Task: estimate the optB88-vdW result for Hf3S3Te2Se (P31m) (remark: doubtful: it includes the strain energy of another functional's geometry).
Answer: formation energy -1.5 eV per atom

Q: What does r2SCAN meta-GGA give for Ga4P3N (P-43m)?
A: The formation energy is -0.4 eV per atom.

Task: estimate the DFT (PBEsol) result for Ca3La3Pb2 (R-3m).
Answer: formation energy -0.4 eV per atom

Q: What does DFT (PBEsol) give for B2 NiMn (Pm-3m)?
A: The formation energy is 0.0 eV per atom.

In the lab, ZnTe (F-43m) shows a formation enthalpy of -117.6 kJ/mol.
Task: estimate the DFT (PBE) result for zinc-blende ZnTe.
Answer: formation energy -0.5 eV per atom

In experiments on WTe2 (Pmn21), the formation enthalpy is -38 kJ/mol (single crystal, 298.15 K, fluorine combustion calorimetry).
Task: estimate the PET-OMAD-S (machine-learned potential) result for Td-WTe2 (remark: doubtful: it includes the strain energy of another functional's geometry).
Answer: formation energy -0.1 eV per atom

Task: estimate the DFT (PBEsol) result for PdAuCuSn2 (P3m1).
Answer: formation energy -0.2 eV per atom

Task: estimate the r2SCAN meta-GGA result for SrCaTiSnO6 (Pmmm).
Answer: formation energy -2.9 eV per atom

Q: What does revPBE give for TiVSi4 (P2/c) (remark: doubtful: it includes the strain energy of another functional's geometry)?
A: The formation energy is -0.5 eV per atom.

Task: estimate the SevenNet-0+D3(BJ) (machine-learned potential) result for HfSnO4 (P21/m).
Answer: formation energy -2.6 eV per atom

Q: What does DFT-LDA give for NiRh2Te4 (Cm) (remark: doubtful: it includes the strain energy of another functional's geometry)?
A: The formation energy is -0.3 eV per atom.

Q: What does DFT (PBE) give for Cs2PtCl6 (Fm-3m)?
A: The formation energy is -1.3 eV per atom.